NaBeAs(11-20) [P6$_{3}$/mmc, #194], film thickness 7.6 Å by r²SCAN -> E$_{vac}$ − E$_{CBM}$ 2.69 eV
HfTa$_{4}$C$_{5}$ [C2/m, #12], neutral vacant C site (next to 6 Ta), 30-atom host supercell by optB88-vdW -> N(E) within ~0.4 eV of E$_{F}$ 0.295 states/eV per atom
MgSiP$_{2}$(010) [Pna2$_{1}$, #33], film thickness 12.1 Å by GGA-PBEsol -> E$_{vac}$ − E$_{CBM}$ 3.99 eV
SnGe2Te3 [Cm], (010) surface, 4.2 Å film by GGA-PBEsol -> surface formation energy 0.27 J/m²
Nb$_{3}$SnSe$_{8}$, two-dimensional (2D) nanosheet by GGA-PBEsol -> N(E) within ~0.4 eV of E$_{F}$ 0.486 states/eV per atom
β-MgCl$_{2}$, two-dimensional (2D) nanosheet, 1-layer-thick film by DFT-LDA -> E$_{vac}$ − E$_{VBM}$ 8.42 eV
stannite Cu$_{2}$CdSnSe$_{4}$ [I-42m, #121], Sb-for-Sn substitution, 1 out of 4 by TPSS (remark: doubtful: it includes the strain energy of another functional's geometry) -> substitution energy E$_{sub}$ 1.09 eV
rucklidgeite (PbBi$_{2}$Te$_{4}$) [R-3m, #166], two-dimensional (2D) nanosheet, 1-layer-thick film by rev-vdW-DF2 -> mean distance to the closest neighbouring atom 3.140 Å, vertical height h between the lowest and highest atoms 11.41 Å, cell parameter a 4.438 Å
SnP [I4mm, #107] by RPBE -> atomic volume 23.6 Å³/atom
scotlandite (PbSO$_{3}$), (010) face, film thickness 8.0 Å by GGA-PBE (remark: doubtful: it includes the strain energy of another functional's geometry) -> surface formation energy 0.36 J/m²
Zr$_{2}$GeSiO$_{8}$ [I-4, #82] by SevenNet-l3i5 (machine-learned potential) -> atomic volume 10.5 Å³/atom
Mg$_{4}$GeSiO$_{8}$ [Ima2, #46] by GGA-PBE -> ΔH$_{f}$ -2.57 eV/atom